First-principles data

amorphous In-Ga-Zn-O (In:Ga:Zn = 3:2:1), O atom (neighbours In at 2.07 Å (which has 5 O), In at 2.16 Å (5 O), In at 2.17 Å (5 O), In at 2.30 Å (5 O)), quenched sample no. 6, free of defects, convolved with a 1 eV broadening function, energies calibrated on the observed peak of ZnO | r2SCAN with a full core hole (remark: not checked against measurements; a learned potential made the glass) | O K-edge absorption cross section at the 1st of 2 peaks: 1.20 Mb | absolute height of the 2nd of 2 peaks in the oxygen K-edge absorption spectrum: 0.93 Mb
amorphous oxide of In and Ga in the atomic ratio 1:2, O atom (neighbours Ga at 1.83 Å (which has 4 O), Ga at 1.89 Å (4 O), In at 2.16 Å (4 O)), quenched sample no. 4, free of defects, convolved with a 1 eV broadening function, energies calibrated on the observed peak of ZnO | r2SCAN with half a core hole (remark: not checked against measurements; a learned potential made the glass) | O K-edge absorption cross section at the 1st of 3 peaks: 1.40 Mb | absolute height of the 2nd of 3 peaks in the oxygen K-edge absorption spectrum: 0.53 Mb | maximum cross-section of the 3rd of 3 peaks in the O K-edge absorption spectrum: 0.39 Mb
amorphous In-Ga-Zn-O (In:Ga:Zn = 1:4:1), O atom (neighbours Ga at 1.90 Å (which has 4 O), Ga at 1.92 Å (4 O), In at 2.08 Å (4 O); 2.44 Å from the defect) at an O vacancy (charge 0; the missing O was bonded to 3 Ga; nearest metals Ga at 1.4 Å, Ga at 1.7 Å, Ga at 2.0 Å, Ga at 3.3 Å and Ga at 3.7 Å), broadened by 1 eV, energy scale aligned to the experimental peak of ZnO | r2SCAN with half a core hole (remark: not checked against measurements; a learned potential made the glass; includes a lasting rearrangement of the glass) | O K-edge absorption cross section at the 1st of 3 peaks: 0.92 Mb | absolute height of the 2nd of 3 peaks in the oxygen K-edge absorption spectrum: 1.57 Mb | maximum cross-section of the 3rd of 3 peaks in the O K-edge absorption spectrum: 0.45 Mb
amorphous In-Ga-Zn-O (In:Ga:Zn = 2:3:1), O atom (neighbours Ga at 1.82 Å (which has 4 O), Ga at 1.84 Å (4 O), Zn at 2.09 Å (5 O)), quenched sample no. 5, free of defects, convolved with a 1 eV broadening function, energies calibrated on the observed peak of ZnO | r2SCAN with a full core hole (remark: not checked against measurements; a learned potential made the glass) | O K-edge absorption cross section at the 1st of 4 peaks: 1.18 Mb | absolute height of the 2nd of 4 peaks in the oxygen K-edge absorption spectrum: 0.76 Mb | maximum cross-section of the 3rd of 4 peaks in the O K-edge absorption spectrum: 0.54 Mb | O K-edge NEXAFS peak height (absolute cross section, 4th of 4 peaks): 0.45 Mb
amorphous In-Ga-Zn-O (In:Ga:Zn = 1:2:1), O atom (neighbours Ga at 1.94 Å (which has 5 O), Ga at 1.98 Å (5 O), Zn at 1.99 Å (4 O), Zn at 2.48 Å (4 O); 2.53 Å from the defect) at an O vacancy (charge 0; the missing O was bonded to 1 In and 2 Zn; nearest metals Zn at 1.6 Å, In at 1.6 Å, Zn at 1.9 Å, Ga at 3.4 Å and Ga at 3.6 Å), broadened by 1 eV, energy scale aligned to the experimental peak of ZnO | r2SCAN with half a core hole (remark: not checked against measurements; a learned potential made the glass) | O K-edge absorption cross section at the 1st of 3 peaks: 1.18 Mb | absolute height of the 2nd of 3 peaks in the oxygen K-edge absorption spectrum: 0.66 Mb | maximum cross-section of the 3rd of 3 peaks in the O K-edge absorption spectrum: 0.63 Mb
a-InGaZnO<sub>4</sub> at a low density of 4.75 g/cm³, O atom (neighbours Ga at 1.86 Å (which has 4 O), Zn at 1.92 Å (3 O), In at 2.21 Å (5 O)), quenched sample no. 8, free of defects, convolved with a 1 eV broadening function, energies calibrated on the observed peak of ZnO | LAK with a full core hole on r2SCAN geometries (remark: not checked against measurements; a learned potential made the glass) | O K-edge absorption cross section at the 1st of 4 peaks: 1.26 Mb | absolute height of the 2nd of 4 peaks in the oxygen K-edge absorption spectrum: 0.64 Mb | maximum cross-section of the 3rd of 4 peaks in the O K-edge absorption spectrum: 0.45 Mb | O K-edge NEXAFS peak height (absolute cross section, 4th of 4 peaks): 0.43 Mb
amorphous oxide of Ga and Zn in the atomic ratio 1:5, O atom (neighbours Ga at 1.88 Å (which has 4 O), Zn at 1.97 Å (4 O), Zn at 2.01 Å (3 O), Zn at 2.03 Å (4 O); 3.19 Å from the defect) at an O vacancy (charge +2; the missing O was bonded to 2 Ga and 1 Zn; nearest metals Zn at 2.3 Å, Ga at 2.9 Å, Ga at 2.9 Å, Zn at 3.0 Å and Zn at 3.2 Å), broadened by 1 eV, energy scale aligned to the experimental peak of ZnO | r2SCAN with a full core hole (remark: not checked against measurements; a learned potential made the glass; includes a lasting rearrangement of the glass) | O K-edge absorption cross section at the 1st of 3 peaks: 1.10 Mb | absolute height of the 2nd of 3 peaks in the oxygen K-edge absorption spectrum: 0.79 Mb | maximum cross-section of the 3rd of 3 peaks in the O K-edge absorption spectrum: 0.76 Mb
amorphous In-Zn oxide (In:Zn = 2:1), O atom (neighbours In at 2.17 Å (which has 5 O), In at 2.18 Å (4 O), In at 2.26 Å (6 O), In at 2.30 Å (6 O); 3.77 Å from the defect) at an O vacancy (charge 0; the missing O was bonded to 2 In and 1 Zn; nearest metals In at 1.5 Å, In at 1.9 Å, Zn at 2.1 Å, Zn at 3.6 Å and In at 3.6 Å), 1 eV broadening, energy scale calibrated to ZnO's measured peak | LAK with a full core hole on r2SCAN geometries (remark: not checked against measurements; a learned potential made the glass; includes a lasting rearrangement of the glass) | O K-edge absorption cross section at the 1st of 2 peaks: 0.99 Mb | absolute height of the 2nd of 2 peaks in the oxygen K-edge absorption spectrum: 0.76 Mb
amorphous oxide of Ga and Zn in the atomic ratio 5:1, O atom (of a hydroxyl; neighbours Ga at 2.03 Å (which has 4 O), Ga at 2.10 Å (5 O), Zn at 2.36 Å (5 O); H at 0.981 Å; 0.98 Å from the defect) at interstitial H (charge +1; as a hydroxyl; nearest metals Ga at 2.4 Å, Ga at 2.4 Å, Ga at 2.5 Å, Ga at 2.9 Å and Zn at 3.1 Å), broadened by 1 eV, energy scale aligned to the experimental peak of ZnO | r2SCAN with half a core hole (remark: not checked against measurements; a learned potential made the glass) | O K-edge absorption cross section at the 1st of 2 peaks: 1.00 Mb | absolute height of the 2nd of 2 peaks in the oxygen K-edge absorption spectrum: 1.37 Mb
amorphous oxide of In and Zn in the atomic ratio 1:1, O atom (of a hydroxyl; neighbours Zn at 2.13 Å (which has 4 O), In at 2.24 Å (6 O), In at 2.40 Å (5 O); H at 0.990 Å; 0.99 Å from the defect) at interstitial H (charge +1; as a hydroxyl; nearest metals Zn at 2.2 Å, In at 2.6 Å, In at 2.7 Å, In at 2.7 Å and In at 2.9 Å), broadened by 1 eV, energy scale aligned to the experimental peak of ZnO | r2SCAN with a full core hole (remark: not checked against measurements; a learned potential made the glass) | O K-edge absorption cross section at the 1st of 2 peaks: 0.90 Mb | absolute height of the 2nd of 2 peaks in the oxygen K-edge absorption spectrum: 1.24 Mb
amorphous Ga-Zn oxide (Ga:Zn = 1:1), O atom (neighbours Ga at 1.82 Å (which has 4 O), Ga at 1.83 Å (4 O), Zn at 1.93 Å (4 O)), defect-free, quenched sample 5, 1 eV broadening, energy scale calibrated to ZnO's measured peak | LAK with a full core hole on r2SCAN geometries (remark: not checked against measurements; a learned potential made the glass) | O K-edge absorption cross section at the 1st of 2 peaks: 1.20 Mb | absolute height of the 2nd of 2 peaks in the oxygen K-edge absorption spectrum: 1.08 Mb
amorphous In-Zn oxide (In:Zn = 1:2), O atom (neighbours Zn at 1.90 Å (which has 4 O), Zn at 2.07 Å (4 O), In at 2.24 Å (5 O), In at 2.26 Å (6 O)), defect-free, quenched sample 4, 1 eV broadening, energy scale calibrated to ZnO's measured peak | LAK with a full core hole on r2SCAN geometries (remark: not checked against measurements; a learned potential made the glass) | O K-edge absorption cross section at the 1st of 3 peaks: 0.94 Mb | absolute height of the 2nd of 3 peaks in the oxygen K-edge absorption spectrum: 0.83 Mb | maximum cross-section of the 3rd of 3 peaks in the O K-edge absorption spectrum: 0.39 Mb
amorphous In-Ga-Zn-O (In:Ga:Zn = 1:3:2), mean spectrum of 64 random O atoms, defect-free model, absolute energies fixed by the experimental peak of ZnO, 1 eV broadening applied | LAK with a full core hole on r2SCAN geometries (remark: not checked against measurements; a learned potential made the glass) | O K-edge peak absorption cross section (single peak): 1.01 Mb
amorphous oxide of In and Ga in the atomic ratio 3:1, O atom (neighbours Ga at 1.85 Å (which has 5 O), In at 2.05 Å (5 O), In at 2.12 Å (5 O); 2.39 Å from the defect) at an O vacancy (charge +2; the missing O was bonded to 3 In and 1 Ga; nearest metals In at 2.2 Å, Ga at 2.2 Å, In at 2.3 Å, In at 2.5 Å and In at 3.3 Å), broadened by 1 eV, energy scale aligned to the experimental peak of ZnO | r2SCAN with half a core hole (remark: not checked against measurements; a learned potential made the glass; the structure isn't a minimum in HSE06) | O K-edge absorption cross section at the 1st of 4 peaks: 0.93 Mb | absolute height of the 2nd of 4 peaks in the oxygen K-edge absorption spectrum: 0.80 Mb | maximum cross-section of the 3rd of 4 peaks in the O K-edge absorption spectrum: 0.73 Mb | O K-edge NEXAFS peak height (absolute cross section, 4th of 4 peaks): 0.70 Mb
amorphous In-Ga-Zn-O (In:Ga:Zn = 2:1:1), O atom (neighbours In at 2.01 Å (which has 4 O), In at 2.11 Å (6 O), In at 2.13 Å (6 O)), quenched sample no. 7, free of defects, convolved with a 1 eV broadening function, energies calibrated on the observed peak of ZnO | r2SCAN with half a core hole (remark: not checked against measurements; a learned potential made the glass) | O K-edge absorption cross section at the 1st of 3 peaks: 1.03 Mb | absolute height of the 2nd of 3 peaks in the oxygen K-edge absorption spectrum: 0.68 Mb | maximum cross-section of the 3rd of 3 peaks in the O K-edge absorption spectrum: 0.86 Mb
amorphous In-Ga-Zn-O (In:Ga:Zn = 2:2:1), O atom (neighbours Ga at 1.91 Å (which has 4 O), Zn at 2.02 Å (4 O), Zn at 2.05 Å (4 O), In at 2.15 Å (5 O)), quenched sample no. 8, free of defects, convolved with a 1 eV broadening function, energies calibrated on the observed peak of ZnO | r2SCAN with half a core hole (remark: not checked against measurements; a learned potential made the glass) | O K-edge absorption cross section at the 1st of 4 peaks: 1.29 Mb | absolute height of the 2nd of 4 peaks in the oxygen K-edge absorption spectrum: 0.92 Mb | maximum cross-section of the 3rd of 4 peaks in the O K-edge absorption spectrum: 0.81 Mb | O K-edge NEXAFS peak height (absolute cross section, 4th of 4 peaks): 0.48 Mb
amorphous In-Ga-Zn-O (In:Ga:Zn = 2:1:3), mean spectrum of 8 random O atoms, quenched sample no. 2, free of defects, convolved with a 1 eV broadening function, energies calibrated on the observed peak of ZnO | r2SCAN with a full core hole (remark: not checked against measurements; a learned potential made the glass) | O K-edge peak absorption cross section (single peak): 1.02 Mb
amorphous In-Ga-Zn-O (In:Ga:Zn = 1:1:2), O atom (neighbours Zn at 1.96 Å (which has 3 O), Ga at 2.03 Å (3 O), In at 2.13 Å (5 O), Zn at 2.19 Å (4 O); 2.96 Å from the defect) at an O vacancy (charge 0; the missing O was bonded to 2 In, 1 Ga and 1 Zn; nearest metals Ga at 1.6 Å, In at 1.9 Å, Zn at 2.3 Å, In at 2.7 Å and Ga at 3.0 Å), broadened by 1 eV, energy scale aligned to the experimental peak of ZnO | LAK with a full core hole on r2SCAN geometries (remark: not checked against measurements; a learned potential made the glass; includes a lasting rearrangement of the glass) | O K-edge absorption cross section at the 1st of 2 peaks: 0.86 Mb | absolute height of the 2nd of 2 peaks in the oxygen K-edge absorption spectrum: 0.99 Mb
amorphous oxide of In and Ga in the atomic ratio 1:5, O atom (neighbours Ga at 1.81 Å (which has 4 O), Ga at 1.84 Å (4 O), In at 2.25 Å (6 O)), quenched sample no. 8, free of defects, convolved with a 1 eV broadening function, energies calibrated on the observed peak of ZnO | r2SCAN with a full core hole (remark: not checked against measurements; a learned potential made the glass) | O K-edge absorption cross section at the 1st of 2 peaks: 0.90 Mb | absolute height of the 2nd of 2 peaks in the oxygen K-edge absorption spectrum: 1.17 Mb
amorphous In-Ga-Zn-O (In:Ga:Zn = 3:1:1), O atom (neighbours In at 2.05 Å (which has 5 O), In at 2.06 Å (5 O), In at 2.28 Å (6 O)), quenched sample no. 5, free of defects, convolved with a 1 eV broadening function, energies calibrated on the observed peak of ZnO | r2SCAN with half a core hole (remark: not checked against measurements; a learned potential made the glass) | O K-edge absorption cross section at the 1st of 3 peaks: 1.07 Mb | absolute height of the 2nd of 3 peaks in the oxygen K-edge absorption spectrum: 0.77 Mb | maximum cross-section of the 3rd of 3 peaks in the O K-edge absorption spectrum: 0.61 Mb